DFT results

low-density amorphous InGaZnO4 (5.53 g/cm³), O atom (bonded to 1 In and 2 Ga; 1.73 Å from the defect) at interstitial H (charge -1; as a hydroxyl; nearest metals Ga at 2.6 Å, Ga at 2.7 Å, Zn at 2.8 Å, In at 2.9 Å and In at 3.0 Å)
functional: HSE06 on r²SCAN geometries
remark: such values missed their lab check; a learned potential made the glass; metals trap two of the electrons, and in HSE06 such forms are almost never as stable as charge +1; includes a lasting rearrangement of the glass
quadrupole coupling C_Q of ¹⁷O: -4.57 MHz

amorphous In-Ga-Zn oxide (In:Ga:Zn = 2:2:1), O atom (bonded to 2 In and 2 Ga; 3.47 Å from the defect) at interstitial H (charge -1; as H on metal; nearest metals In at 1.8 Å, In at 2.1 Å, Ga at 3.3 Å, Zn at 3.4 Å and In at 3.6 Å)
functional: r2SCAN
remark: such values missed their lab check; a learned potential made the glass; usually not the lowest form at this charge; the sign means little, as η is near 1
quadrupole coupling C_Q of ¹⁷O: 2.52 MHz
field-gradient asymmetry η: 0.95

amorphous In-Ga-Zn oxide (In:Ga:Zn = 3:1:1), O atom (bonded to 3 In and 1 Ga; 3.92 Å from the defect) at an O vacancy (charge 0; the missing O was bonded to 3 In and 1 Ga; nearest metals In at 2.1 Å, In at 2.1 Å, Ga at 2.2 Å, In at 2.4 Å and In at 2.6 Å)
functional: HSE06 on r²SCAN geometries
remark: such values missed their lab check; a learned potential made the glass; it may ionize in a larger cell
quadrupole coupling C_Q of ¹⁷O: 2.04 MHz

amorphous InGaZnO_x (In/Ga/Zn molar ratio 1/3/2), O atom (bonded to 1 In and 3 Zn; 3.58 Å from the defect) at an O vacancy holding one H (charge +1; as H on metal; the missing O was bonded to 2 In and 1 Ga; nearest metals Ga at 1.8 Å, In at 2.1 Å, In at 2.2 Å, Ga at 3.1 Å and Ga at 3.2 Å)
functional: r2SCAN
remark: such values missed their lab check; a learned potential made the glass
quadrupole coupling C_Q of ¹⁷O: -3.67 MHz
field-gradient asymmetry η: 0.46